Computed values

r²SCAN+rVV10 predicts that C12H8N2O7S in Cc has a volume of 10.4 Å³ per atom.
r²SCAN gives tetragonal RhRu₃Y₂Si₄ in #115 a volume of 16.5 Å³ per atom.
r²SCAN gives orthorhombic lanthanum tungsten nitride in #38 a volume of 13.2 Å³ per atom.
r²SCAN gives orthorhombic Sr₆Ge₅N₂ in #59 a volume of 25.4 Å³ per atom.
r²SCAN+rVV10 gives monoclinic KSb₅S₈ in #7 a volume of 25.8 Å³ per atom.
r²SCAN predicts that AcCrPoO6 in P-31c has a volume of 14.7 Å³ per atom.
r²SCAN+rVV10 predicts that orthorhombic HgRbCs₂Cl₅ in #36 has a volume of 33.5 Å³ per atom.
r²SCAN+rVV10 gives triclinic C₁₈H₁₉NO in #2 a volume of 9.2 Å³ per atom.
r²SCAN+rVV10 predicts that orthorhombic Bi₃MgBa₂ in #62 has a volume of 36.6 Å³ per atom.
r²SCAN gives tetragonal NbCu₂EuSr₂O₈ in #140 a volume of 12.4 Å³ per atom.
r²SCAN predicts that GdDyCu2O4 in P-3m1 has a volume of 15.6 Å³ per atom.
r²SCAN predicts that orthorhombic Ni₂EuPH in #63 has a volume of 12.7 Å³ per atom.
r²SCAN+rVV10 predicts that FeO(O2)(SO4) in P-1 has a volume of 13.1 Å³ per atom.
r²SCAN+rVV10 predicts that monoclinic SnSbSe₂ in #11 has a volume of 28.1 Å³ per atom.
r²SCAN gives VMnNi2 in I4/mmm a volume of 11.7 Å³ per atom.
r²SCAN gives orthorhombic In₄Pd₂MgLa in #38 a volume of 22.4 Å³ per atom.
r²SCAN gives monoclinic UCdLi₂S₄ in #10 a volume of 20.0 Å³ per atom.
r²SCAN+rVV10 gives orthorhombic Tl₂IF in #62 a volume of 29.4 Å³ per atom.
r²SCAN+rVV10 gives orthorhombic Pa₂Na₂Te₅ in #64 a volume of 30.8 Å³ per atom.
r²SCAN gives GaNb(PO4)2(SO4) in Cc a volume of 13.6 Å³ per atom.
r²SCAN+rVV10 predicts that RbCuInCl6 in C2 has a volume of 28.6 Å³ per atom.
r²SCAN gives monoclinic InRhBa in #14 a volume of 29.4 Å³ per atom.
r²SCAN+rVV10 predicts that monoclinic C₈H₁₂CuN₄O₆V₂ in #14 has a volume of 10.0 Å³ per atom.
r²SCAN gives monoclinic ordered BaAg₃In₀.₅Al₀.₅ in #12 a volume of 26.4 Å³ per atom.